Calculated properties

compound & case & method & remark & result \\
\hline
SiH2(NMe2)2 adsorbed on bare RuAl(110) & molecular adsorbate, areal density 1.00 nm⁻² & r²SCAN+rVV10 & this method missed its lab check; at best metastable, as a reacted form is lower in r2SCAN+rVV10 & Ead (negative values indicate attraction to the surface) -1.94 eV \\
aniline adsorbed on clean Cu(111) & molecular adsorbate, areal density 1.14 nm⁻² & vdW-DF2 & the same calculation in r2SCAN+rVV10 missed its lab check & Ead (negative values indicate attraction to the surface) -0.66 eV \\
Al(N(CH₃)₂)Cl₂ surface species on γ-TiAl(110) cut so that Al forms the outermost layer & - & optB88-vdW//rev-vdW-DF2 & the same calculation in rev-vdW-DF2 missed its lab check & adsorption energy, with more negative values meaning stronger binding -2.47 eV; formation energy w.r.t. Al(s) + CH₄(g) + NH₃(g) + HCl(g) + H₂(g) -3.30 eV \\
SiMe3(OEt) adsorbed on bare RuO2(110) & molecular adsorbate, areal density 0.85 nm⁻² & r²SCAN+rVV10 & this method missed its lab check; the slab's magnetism is unchecked; the slab's magnetism is probably much exaggerated & Ead (negative values indicate attraction to the surface) -2.03 eV \\
BF₃ on hydroxylated α-Al₂O₃(0001) with 15.3 bridging OH per nm² & molecular adsorbate, areal density 0.73 nm⁻² & ωB97M-V//r²SCAN+rVV10 & not checked against measurements & Ead (negative values indicate attraction to the surface) -1.55 eV \\
HF bound to hydroxylated monoclinic ZrO₂(001), areal density of bridging OH 7.5/nm² & molecular adsorbate, areal density 0.93 nm⁻² & HSE06-D3//r²SCAN+rVV10 & not checked against measurements; at best metastable, as a reacted form is lower in r2SCAN+rVV10 & Ead (negative values indicate attraction to the surface) -0.47 eV \\
iPrOH adsorbed on bare anatase TiO2(101) & coverage 0.86 per nm², intact & rev-vdW-DF2//r²SCAN+rVV10 & - & Ead (negative values indicate attraction to the surface) -1.12 eV \\
HNMe2 adsorbed on α-cristobalite SiO2(101) with 4.9 F per nm² & coverage 0.61 per nm², intact & rev-vdW-DF2//r²SCAN+rVV10 & not checked against measurements & Ead (negative values indicate attraction to the surface) -0.62 eV \\
Cr(CO)6 adsorbed on Si(100)-(2×1), with one Cl on each dimer atom & coverage 0.85 per nm², intact & RPBE-D3//r²SCAN+rVV10 & not checked against measurements & Ead (negative values indicate attraction to the surface) -0.29 eV \\
Zr(NEtMe)4 adsorbed on bare β-Ga2O3(010) & molecular adsorbate, areal density 0.49 nm⁻² & ωB97M-V//r²SCAN+rVV10 & not checked against measurements; partly dissociated, with a bond stretched by over 18%; the surface is metastable, as it has a lower form; a bond of the surface opens & Ead (negative values indicate attraction to the surface) -6.12 eV \\
SiCl₃OCH(CH₃)₂* on TiSi₂(131) (C54 phase, Si/Ti termination, cell with a < b < c) & - & RPBE//rev-vdW-DF2 & the same calculation in rev-vdW-DF2 missed its lab check & adsorption energy, with more negative values meaning stronger binding 0.32 eV; E_form relative to CH₄, H₂O, SiH₄, HCl and H₂ gases 0.08 eV \\
EtCOOH adsorbed on W(110), with half a layer of O in threefold hollows (2×1) & molecular adsorbate, areal density 0.88 nm⁻² & r²SCAN+rVV10 & not checked against measurements & Ead (negative values indicate attraction to the surface) -1.39 eV \\
Si₂H₆ adsorbed on the Si-terminated (101̄1) surface of hexagonal MoSi₂ & - & optB88-vdW//rev-vdW-DF2 & the same calculation in rev-vdW-DF2 missed its lab check & adsorption energy, with more negative values meaning stronger binding -0.46 eV; formation energy relative to SiH₄(g) and H₂(g) -0.33 eV \\
HF-adsorbed hydroxylated m-HfO₂ (1̄11) surface, 2.3 bridging and 2.3 terminal OH groups/nm² & molecular adsorbate, areal density 0.76 nm⁻² & RPA+rSE@PBEsol//r²SCAN+rVV10 & not checked against measurements; at best metastable, as a reacted form is lower in r2SCAN+rVV10 & Ead (negative values indicate attraction to the surface) -0.71 eV \\
cyclo[CH(CH2CH3)CH2CH2CH2CH2CH2] adsorbed on Ru(0001) & - & RPBE//rev-vdW-DF2 & the same calculation in rev-vdW-DF2 missed its lab check & adsorption energy, with more negative values meaning stronger binding 0.57 eV; formation energy relative to CH₄(g) and H₂(g) 6.87 eV \\
SiH₂Br₂ adsorbed on the Si-terminated Mo₃Si(110) surface & - & RPBE//rev-vdW-DF2 & the same calculation in rev-vdW-DF2 missed its lab check; some starts fell apart, so it may be short-lived & adsorption energy, with more negative values meaning stronger binding -0.83 eV; formation energy referenced to gas-phase HBr, SiH₄ and H₂ -2.21 eV \\
NiCp2 adsorbed on β-Si3N4(0001) with 6.0 NH2 and 6.0 NH per nm² & coverage 0.67 per nm², intact & r²SCAN+rVV10 & not checked against measurements & Ead (negative values indicate attraction to the surface) -0.52 eV \\
HNEtMe adsorbed on bare Co(0001) & molecular adsorbate, areal density 1.19 nm⁻² & rev-vdW-DF2 & the same calculation in r2SCAN+rVV10 missed its lab check & Ead (negative values indicate attraction to the surface) -1.10 eV \\
iPrOH adsorbed on bare InP(110) & coverage 0.68 per nm², intact & ωB97M-V//r²SCAN+rVV10 & the same calculation in r2SCAN+rVV10 missed its lab check & Ead (negative values indicate attraction to the surface) -1.17 eV \\
Br(ads) as an atomic adsorbate on Si-terminated NbSi₂(101̄2) & - & r²SCAN+rVV10//rev-vdW-DF2 & the same calculation in rev-vdW-DF2 missed its lab check & adsorption energy, with more negative values meaning stronger binding -3.37 eV; formation energy relative to HBr(g) and H₂(g) -1.68 eV \\
SiMe3(OMe) adsorbed on amorphous Si2N2O with 1.7 NH2, 3.4 OH and 3.4 NH per nm² & molecular adsorbate, areal density 0.85 nm⁻² & HSE06-D3//r²SCAN+rVV10 & not checked against measurements; one small patch, and a learned potential made the glass; the surface is metastable, as it has a lower form & Ead (negative values indicate attraction to the surface) -0.85 eV \\
BCl₃ on GaN(0001) with 75% of top Ga sites capped by NH₂ and 25% by NH₃ & molecular adsorbate, areal density 0.95 nm⁻² & rev-vdW-DF2//r²SCAN+rVV10 & not checked against measurements; the slab has an unscreened polarization field & Ead (negative values indicate attraction to the surface) -0.86 eV \\
H₂O adsorbate on the Al/Ir-terminated IrAl(110) facet & - & rev-vdW-DF2 & this method missed its lab check & adsorption energy, with more negative values meaning stronger binding -0.60 eV \\
HfCp(NMe2)3 adsorbed on bare AlN(10-10) & molecular adsorbate, areal density 0.59 nm⁻² & rev-vdW-DF2//r²SCAN+rVV10 & not checked against measurements; partly dissociated, with a bond stretched by over 18%; at best metastable, as a reacted form is lower in r2SCAN+rVV10 & Ead (negative values indicate attraction to the surface) -3.77 eV \\